Computed values

Crystal & Case & Functional & Remark & ¹⁷O QCC (C_Q) [MHz] \\
\hline
InGaZnO$_{4}$ in the amorphous state & O atom (bonded to 1 In and 3 Zn; 2.77 Å from the defect) at interstitial H (charge -1; as H on metal; nearest metals In at 1.9 Å, Zn at 2.1 Å, Ga at 2.1 Å, Zn at 2.3 Å and In at 3.1 Å) & LAK on r2SCAN geometries & such values missed their lab check; a learned potential made the glass; usually not the lowest form at this charge & 2.97 \\